Au1 Ca1 Mg3 (P21/m) / r2SCAN (remark: elastically unstable) / stiffness coefficient c11: 62.9 GPa / stiffness coefficient c12: 20.0 GPa / stiffness coefficient c13: 36.2 GPa / stiffness coefficient c22: 72.6 GPa / stiffness coefficient c23: 23.9 GPa / stiffness coefficient c33: 84.9 GPa